IrO2 in P42/mnm, Os on O's site, rich limits set by the pure elements or spontaneous vacancies, ignoring other compounds by RPBE on r2SCAN geometries (remark: not checked against measurements) => solution energy of Os under Ir-rich conditions, relative to bulk Os 5.57 eV, solution energy of Os under O-rich conditions, relative to bulk Os 6.48 eV
vanadium disilicide in P6_222, bound N–vacancy pair, with the vacancy on the Si site,, N with 1 Si and 3 V neighbors, incl. Si vacancy formation, μ_N from NH3 with H2 as product, μ_Si from pure Si by r2SCAN+rVV10 on rescaled r2SCAN geometries (remark: not checked against measurements) => solution energy E_sol excluding zero-point energy 3.53 eV, E_sol incl. r2SCAN ZPE 3.10 eV
Ag in Fm-3m, Ir on Ag's site by PBEsol on r2SCAN geometries (remark: not checked against measurements) => Ir defect formation energy (reference: elemental bulk Ir) 1.26 eV
tungsten in Pm-3n, gold substitutional, lowest-energy inequivalent site by RPBE on r2SCAN geometries (remark: not checked against measurements) => Au defect formation energy (reference: elemental bulk Au) 1.28 eV
interstitially incorporated Sn in amorphous HfO2, in charge state +1, EF = (E_VBM + E_CBM)/2, averaged over the most favourable site per cell by r²SCAN (remark: not checked against measurements; a learned potential made the glass; an electronic state is unsure; the glass settled further in some cells) => formation energy in the Sn-rich limit (bulk Sn reference) 1.57 eV, solution energy with a gas-phase Sn atom as reference -1.56 eV
TaN in P-62m, Hf on Ta's site, the lowest of the inequivalent sites, rich limits set by the pure elements or spontaneous vacancies, ignoring other compounds by r²SCAN (remark: not checked against measurements; may not be converged with the cell's size) => solution energy of Hf under Ta-rich conditions, relative to bulk Hf -1.50 eV, solution energy of Hf under N-rich conditions, relative to bulk Hf -4.20 eV
interstitially incorporated Pd in amorphous Si3N4, defect charge 0, energetically preferred site of each cell, arithmetic mean over cells by r²SCAN (remark: not checked against measurements; a learned potential made the glass; the guest binds to a flaw of the glass in some cells; the glass settled further in some cells) => formation energy in the Pd-rich limit (bulk Pd reference) 1.12 eV, solution energy with a gas-phase Pd atom as reference -2.97 eV
an extra Ni atom in densified amorphous SiO2, charge +3, Fermi level at mid-gap, mean over cells' lowest sites by PBEsol on r2SCAN geometries (remark: not checked against measurements; the glass is a bond-switching model; charge or spin leaves the guest in some cells; an electronic state is unsure) => formation energy in the Ni-rich limit (bulk Ni reference) 8.62 eV, solution energy with a gas-phase Ni atom as reference 3.16 eV
added Zn atom in a-SiOCN (11% H), in charge state +1, EF = (E_VBM + E_CBM)/2, averaged over the most favourable site per cell by HSE06 on r2SCAN geometries (remark: not checked against measurements; the glass is a bond-switching model) => solution energy with a gas-phase Zn atom as reference 0.93 eV
dinickel silicide in Pnma, substitutional aluminum on the nickel site, most stable of the symmetry-inequivalent sites, chemical-potential limits from the pure elements or the onset of spontaneous vacancies, other compounds neglected by optB86b-vdW on r2SCAN geometries (remark: not checked against measurements) => solution energy of Al under Ni-rich conditions, relative to bulk Al 0.85 eV, solution energy of Al under Si-rich conditions, relative to bulk Al 0.04 eV
extra W atom in porous organosilicate glass (SiCOH) with two methyl groups to three Si, in charge state +1, EF = (E_VBM + E_CBM)/2, averaged over the most favourable site per cell by r2SCAN+rVV10 on r2SCAN geometries (remark: not checked against measurements; the glass is a bond-switching model) => formation energy in the W-rich limit (bulk W reference) 5.77 eV, solution energy with a gas-phase W atom as reference -2.59 eV
trinickel silicide in Pm-3m, substitutional copper on the silicon site by optB86b-vdW on r2SCAN geometries (remark: not checked against measurements) => solution energy of Cu relative to bulk Cu and bulk Si 2.23 eV
titanium silicon carbide in P6_3/mmc, interstitial beryllium by PBEsol on r2SCAN geometries (remark: not checked against measurements) => Be defect formation energy (reference: elemental bulk Be) 0.39 eV
glassy Hf2Si2O5N2, one N2 molecule, guest in the most stable position of one cell, its centre 2.39 Å from the nearest atom of the empty glass, nearest guest–host pair N–Hf at 2.45 Å by rev-vdW-DF2 on r2SCAN+rVV10 geometries (remark: not checked against measurements; a learned potential made the glass) => dissolution energy (referenced to the free gas, negative if favorable) 0.18 eV
tungsten disilicide in I4/mmm, bound C–vacancy pair, with the vacancy on the W site,, 5 Si around C, vacancy creation plus C insertion, diamond and elemental W reservoirs by RPBE on rescaled r2SCAN geometries (remark: not checked against measurements; vacancy energies converge slowly with the cell's size in this crystal) => solution energy E_sol excluding zero-point energy 5.54 eV
tungsten mononitride in Pm-3m, substitutional tin on the nitrogen site, chemical-potential range limited by precipitation of the pure elements or by vacancies forming spontaneously, without other compounds as competing phases by optB86b-vdW on r2SCAN geometries (remark: not checked against measurements) => solution energy of Sn under W-rich conditions, relative to bulk Sn 5.15 eV, solution energy of Sn under N-rich conditions, relative to bulk Sn 6.24 eV
Ti2AlN in P6_3/mmc, bound F–vacancy pair, with the vacancy on the N site,, F coordinated by 6 Ti, vacancy formation energy included, F referenced to F2 gas and removed N to elemental N by RPBE on rescaled r2SCAN geometries (remark: not checked against measurements) => solution energy E_sol excluding zero-point energy 1.21 eV, E_sol incl. r2SCAN ZPE 1.24 eV
interstitially incorporated Ga in amorphous Zn2SiO4, in charge state +3, EF = (E_VBM + E_CBM)/2, averaged over the most favourable site per cell by r2SCAN+rVV10 on r2SCAN geometries (remark: not checked against measurements; a learned potential made the glass) => formation energy in the Ga-rich limit (bulk Ga reference) -1.69 eV, solution energy with a gas-phase Ga atom as reference -4.72 eV
TiAl3 in I4/mmm, Nb on Al's site, the lowest of the inequivalent sites, rich limits set by the pure elements or spontaneous vacancies, ignoring other compounds by r²SCAN (remark: not checked against measurements) => solution energy of Nb under Ti-rich conditions, relative to bulk Nb -0.06 eV, solution energy of Nb under Al-rich conditions, relative to bulk Nb 0.52 eV
ruthenium aluminide in Pm-3m, substitutional cadmium on the ruthenium site by optB86b-vdW on r2SCAN geometries (remark: not checked against measurements) => solution energy of Cd relative to bulk Cd and bulk Ru 1.01 eV
interstitially incorporated Ti in amorphous HfO2, in charge state +4, EF = (E_VBM + E_CBM)/2, averaged over the most favourable site per cell by r²SCAN (remark: not checked against measurements; a learned potential made the glass) => formation energy in the Ti-rich limit (bulk Ti reference) -3.26 eV, solution energy with a gas-phase Ti atom as reference -7.91 eV
molybdenum phosphide in P-6m2, interstitial fluorine, most favorable position, F surrounded by 3 Mo and 6 P atoms, supplied by HF decomposition with H2 evolution by RPBE on rescaled r2SCAN geometries (remark: not checked against measurements) => solution energy E_sol excluding zero-point energy 4.07 eV, E_sol incl. r2SCAN ZPE 4.04 eV
an extra Ti atom in amorphous Zr41Si11N48, relaxed from the largest voids, mean over sites by RPBE on r2SCAN geometries (remark: not checked against measurements; a learned potential made the glass; an estimate, as the glass settled further at some sites) => formation energy in the Ti-rich limit (bulk Ti reference) -0.34 eV
extra Y atom in amorphous SiO2 with one OH group per six Si, in charge state +1, EF = (E_VBM + E_CBM)/2, averaged over the most favourable site per cell by r2SCAN+rVV10 on r2SCAN geometries (remark: not checked against measurements; the glass is a bond-switching model) => formation energy in the Y-rich limit (bulk Y reference) -3.81 eV, solution energy with a gas-phase Y atom as reference -8.15 eV